a dielectric-dependent hybrid + spin-orbit coupling run on β-(AlxGa1−x)2O3 (x = 0.25)/β-Al0.5In0.25Ga1.25O3 interface, coherently strained to (010)-oriented β-Al0.5In0.25Ga1.25O3 (remark: this method failed a lab check: barrier for holes) finished: hole barrier from the first layer into the second = -0.031 eV
a dielectric-dependent hybrid + spin-orbit coupling run on β-AlGaO3/β-AlxIn1−xGaO3 (x = 0.75) interface, coherently strained to (001)-oriented β-Ga2O3 (remark: this method failed a lab check: barrier for holes) finished: hole barrier from the first layer into the second = -0.064 eV
HSE06 + spin-orbit coupling run on MgSe/In0.125Al0.875As0.8125Sb0.1875 interface, coherently strained to (110)-oriented InP finished: hole barrier from the first layer into the second = -1.849 eV, calculated first layer's gap = 3.533 eV, calculated second layer's gap = 1.712 eV
HSE06 + spin-orbit coupling run on In0.0625Al0.5625Ga0.375As/Si1−xGex (x = 0.90625) interface, coherently strained to (110)-oriented Ge finished: hole barrier from the first layer into the second = -0.895 eV, calculated first layer's gap = 1.878 eV, calculated second layer's gap = 0.749 eV
HSE06 + spin-orbit coupling run on Hg0.3125Zn0.4375Mg0.25S/AlAs0.1875P0.5625Sb0.25 on In0.5625Ga0.4375P(110) finished: hole barrier from the first layer into the second = -1.152 eV, calculated first layer's gap = 2.137 eV, calculated second layer's gap = 1.569 eV
HSE06 + spin-orbit coupling run on ZnxMg1−xTe (x = 0.9375)/AlAs1−xSbx (x = 0.8125) interface, coherently strained to (110)-oriented AlAs0.1875Sb0.8125 finished: hole barrier from the first layer into the second = -0.365 eV, calculated first layer's gap = 2.007 eV, calculated second layer's gap = 1.495 eV
a dielectric-dependent hybrid + spin-orbit coupling run on β-AlxIn1−xGaO3 (x = 0.5)/β-Al0.25In0.5Ga1.25O3 interface, coherently strained to (001)-oriented β-Al0.5In0.5GaO3 (remark: this method failed a lab check: barrier for holes) finished: hole barrier from the first layer into the second = 0.054 eV
HSE06 + spin-orbit coupling run on ZnO/Mg0.3125Cd0.125Zn0.5625O interface, coherently strained to (0001)-oriented ZnO (remark: this method failed a lab check: barrier for holes) finished: hole barrier from the first layer into the second = 0.122 eV
a dielectric-dependent hybrid + spin-orbit coupling run on β-Al1.25In0.25Ga0.5O3/β-(AlxGa1−x)2O3 (x = 0.25) interface, coherently strained to (−201)-oriented β-Al1.25In0.25Ga0.5O3 (remark: this method failed a lab check: barrier for holes) finished: hole barrier from the first layer into the second = -0.058 eV
a dielectric-dependent hybrid + spin-orbit coupling run on SrSnO3/PbZr0.25Hf0.75O3 on PbZr0.25Hf0.75O3(001) finished: hole barrier from the first layer into the second = -1.387 eV, calculated first layer's gap = 3.988 eV, calculated second layer's gap = 3.499 eV
a dielectric-dependent hybrid + spin-orbit coupling run on K0.5Ag0.5TaO3/LaAl0.5In0.5O3 on PbHf0.75Ti0.25O3(001) finished: hole barrier from the first layer into the second = 0.307 eV, calculated first layer's gap = 3.520 eV, calculated second layer's gap = 5.924 eV
a dielectric-dependent hybrid + spin-orbit coupling run on β-Ga2O3/β-(AlxGa1−x)2O3 (x = 0.125) interface, coherently strained to (−201)-oriented β-Al0.25In0.25Ga1.5O3 (remark: this method failed a lab check: barrier for holes) finished: hole barrier from the first layer into the second = -0.006 eV
a dielectric-dependent hybrid + spin-orbit coupling run on KNb0.75Sb0.25O3/PbHfO3 on BaTiO3(001) finished: hole barrier from the first layer into the second = -0.947 eV, calculated first layer's gap = 3.181 eV, calculated second layer's gap = 3.055 eV
a dielectric-dependent hybrid + spin-orbit coupling run on AgTaO3/LaGaO3 interface, coherently strained to (001)-oriented AgTaO3 finished: hole barrier from the first layer into the second = 0.632 eV, calculated first layer's gap = 3.324 eV, calculated second layer's gap = 5.692 eV
HSE06 + spin-orbit coupling run on AlxGa1−xAs (x = 0.9375)/Ge interface, coherently strained to (110)-oriented Ge finished: hole barrier from the first layer into the second = -1.205 eV, calculated first layer's gap = 1.963 eV, calculated second layer's gap = 0.716 eV
a dielectric-dependent hybrid + spin-orbit coupling run on Sr0.5Pb0.5Zr0.75Ti0.25O3/CaZr0.75Hf0.25O3 on Sr0.5Pb0.5Zr0.75Ti0.25O3(001) finished: hole barrier from the first layer into the second = 1.225 eV, calculated first layer's gap = 3.391 eV, calculated second layer's gap = 6.142 eV